{"compound": "Li3Al2GaO6", "space_group": "C2/m", "method": "r²SCAN+D3(BJ)-ATM", "K_0 [GPa]": 155}
{"compound": "orthorhombic Zr2TaCo2Si3", "space_group": "No. 36", "system": "neutral Si-site vacancy (VSi) (site 3 of 3), supercell of 48 atoms", "method": "r²SCAN+rVV10", "electronic density of states near the Fermi level (within about 0.4 eV) [states/eV per atom]": 0.643}
{"compound": "rhombohedral ScGaSb2", "space_group": "No. 166", "system": "Zn-for-Ga substitution (ZnGa), doped with 25% zinc", "method": "DFT-PBEsol", "remark": "doubtful", "lattice parameter c [Å]": 22.27}
{"compound": "tetragonal Sr2ZrSnO6", "space_group": "No. 87", "system": "neutral Zr on the Sr site (ZrSr), supercell of 30 atoms", "method": "DFT-PBE", "mean radial displacement of the defect's first coordination shell (positive outward) [Å]": -0.193, "maximum host-atom displacement Δr_max [Å]": 0.388}
{"compound": "Ga4Al3Sb7", "space_group": "R3m", "system": "neutral Sb-on-Ga antisite (site 4 of 4), 42-atom cell, from the pure elements", "method": "DFT-PBEsol", "remark": "doubtful: it relaxed to a cell whose proportions differ from the given one's by over 8%", "defect formation enthalpy ΔH_f [eV]": 1.74}
{"compound": "monoclinic CaY2TeSe3", "space_group": "No. 6", "method": "revPBE", "remark": "doubtful: it includes the strain energy of another functional's geometry", "enthalpy of mixing ΔH_mix from the P2/m end members CaY2Te4 and CaY2Se4 [meV per atom]": 6.689}
{"compound": "PdSn4", "space_group": "Ccce", "system": "(001) surface, 6.4 Å film", "method": "DFT-PBEsol", "work function φ [eV]": 4.17}
{"compound": "LiMg2Pt", "space_group": "Fm-3m", "method": "DFT (r2SCAN)", "electronic density of states near the Fermi level (within about 0.4 eV) [states/eV per atom]": 0.326}
{"compound": "NbWS4", "space_group": "R3m", "system": "neutral S-on-W antisite, 24-atom cell", "method": "GFN1-xTB (tight binding)", "electronic density of states near the Fermi level (within about 0.4 eV) [states/eV per atom]": 0.667}
{"compound": "GaBi", "system": "(110)-cut slab, roughly 9 angstroms thick", "method": "DFT (LDA)", "remark": "doubtful: the gap is so narrow that the bands may be crossed or inverted", "calculated direct band gap [eV]": 0.192}
{"compound": "AuCu3-type LaBi3", "method": "DFT (r2SCAN)", "calculated E_gap [eV]": 0.00}
{"compound": "hexagonal Na6ZnS4", "space_group": "No. 186", "method": "DFT-PBEsol", "formation energy from the elements [eV/atom]": -1.06}